First-principles data

When an intermediate in the insertion ZrF4(g) + SiF2(g) → Zr(SiF3)F3(g) (singlet, with both the old and the new bonds) is calculated with ωB97M-V//ωB97X-D3(BJ) (remark: not checked against measurements), the relative enthalpy ΔH at 298 K (isolated reactants taken as zero) is -82.8 kJ mol⁻¹.

We ran ωB97M-V//ωB97X-D3(BJ) on the product complex of the gas-phase ligand exchange SiH2Br2 + AlH3 → SiH3Br + AlH2Br (singlet) (remark: not checked against measurements) and found that its relative enthalpy ΔH at 298 K (isolated reactants taken as zero) is -111.6 kJ mol⁻¹.

When the reactant complex of the gas-phase protolysis Sc(MeCp)3 + CH3OH → Sc(CH3O)(MeCp)2 + MeCpH (singlet; MeCpH: 1-methylcyclopentadiene) is calculated with PBE0-D3(BJ)//ωB97X-D3(BJ) (remark: not checked against measurements), the relative enthalpy ΔH at 298 K (isolated reactants taken as zero) is -58.7 kJ mol⁻¹.

We ran r²SCAN-D4//ωB97X-D3(BJ) on the product complex of the gas-phase silylation Ta(CH3O)5 + Si2H6 → Ta(CH3O)4(SiH3) + SiH3OCH3 (singlet) (remark: not checked against measurements) and found that its relative enthalpy ΔH at 298 K (isolated reactants taken as zero) is 6.3 kJ mol⁻¹.

We ran ωB97M-V//ωB97X-D3(BJ) on the post-reaction complex for the gas-phase ligand metathesis GaF3 + SiH(CH3)3 → GaHF2 + SiF(CH3)3 (singlet) (remark: not checked against measurements) and found that its relative enthalpy ΔH at 298 K (isolated reactants taken as zero) is -174.7 kJ mol⁻¹.

When the product complex of the gas-phase abstraction Ti(CH3CH(CH3)O)4 + OH → Ti(CH3CH(CH2)O)(CH3CH(CH3)O)3 + H2O (doublet) is calculated with ωB97M-V//ωB97X-D3(BJ) (remark: not checked against measurements), the relative enthalpy ΔH at 298 K (isolated reactants taken as zero) is -87.0 kJ mol⁻¹.

We ran PBE0-D3(BJ)//ωB97X-D3(BJ) on the product complex of the gas-phase ligand exchange Co(acac)2 + SiH2I2 → Co(acac)I + SiH2IOC(CH3)(CHC(CH3)(O)) (quartet; acac: acetylacetonate) (remark: not checked against measurements) and found that its relative enthalpy ΔH at 298 K (isolated reactants taken as zero) is -85.7 kJ mol⁻¹.

We ran ωB97M-V//ωB97X-D3(BJ) on the reactant complex of the gas-phase protolysis Ir(hfac)(CO)2 + N2H4 → Ir(NH2NH)(CO)2 + Hhfac (singlet; Hhfac: hexafluoroacetylacetone (enol), hfac: hexafluoroacetylacetonate) (remark: not checked against measurements) and found that its relative enthalpy ΔH at 298 K (isolated reactants taken as zero) is -34.9 kJ mol⁻¹.